Computed values

Co3NiPd(001) surface (space group #63), 4.0 Å thick film
functional: r2SCAN
surface energy γ: 1.91 J/m²

AuInBi (space group P63mc), (11-20) surface, 4.5 Å film
functional: rev-vdW-DF2
remark: doubtful: it includes the strain energy of another functional's geometry
surface energy γ: 0.60 J/m²

bct Sn (space group I4/mmm), (001) surface, 6.7 Å film
functional: SevenNet-l3i5 (machine-learned potential)
surface energy γ: 0.14 J/m²
measured: Sn (I41/amd): mean surface energy = 0.68 J/m² (solid at melting point)

PbPo2Sn(11-20) surface (space group #166), 4.6 Å thick film
functional: MS0
remark: doubtful: it includes the strain energy of another functional's geometry
surface energy γ: 0.23 J/m²

InAl4N5 (space group I-4), (100) surface, 10.6 Å film
functional: LDA
remark: doubtful: it includes the strain energy of another functional's geometry
surface energy γ: 3.67 J/m²

SeTe4Zn5(100) surface (space group #119), 4.2 Å thick film
functional: r2SCAN+SOC
remark: doubtful: it includes the strain energy of another functional's geometry
surface energy γ: 0.27 J/m²

Ir2RhCo3 (space group P3m1), (11-20) surface, 6.6 Å film
functional: PBEsol
surface energy γ: 2.82 J/m²

tin carbide(11-20) surface (space group #166), 5.3 Å thick film
functional: r2SCAN
surface energy γ: 0.61 J/m²

V8W(101) surface (space group #139), 11.3 Å thick film
functional: WC
remark: doubtful: it includes the strain energy of another functional's geometry
surface energy γ: 3.04 J/m²

Al2Ru3Ti(010) surface (space group #65), 6.3 Å thick film
functional: LDA
remark: doubtful: it includes the strain energy of another functional's geometry
surface energy γ: 2.56 J/m²

C2Nb3Ta(010) surface (space group #31), 10.9 Å thick film
functional: r2SCAN+SOC
remark: doubtful: it includes the strain energy of another functional's geometry
surface energy γ: 3.35 J/m²

NiSi2YZn(100) surface (space group #119), 3.9 Å thick film
functional: r2SCAN
surface energy γ: 1.59 J/m²

BaBiCuTe3(010) surface (space group #11), 13.2 Å thick film
functional: r2SCAN+SOC
remark: doubtful: it includes the strain energy of another functional's geometry
surface energy γ: 0.34 J/m²

Ge3Se2Te(010) surface (space group #11), 6.1 Å thick film
functional: PBEsol
surface energy γ: 0.43 J/m²

α-BaCu2Se2(001) surface, 10.6 Å thick film
functional: HSE12s
remark: doubtful: it includes the strain energy of another functional's geometry
surface energy γ: 0.67 J/m²

AsIn2Pd3(100) surface (space group #36), 5.8 Å thick film
functional: PET-OMat-S (machine-learned potential)
remark: doubtful: the cells may differ in a second way, such as a distortion that only some of them made, so their differences needn't come from the stated change
surface energy γ: 0.80 J/m²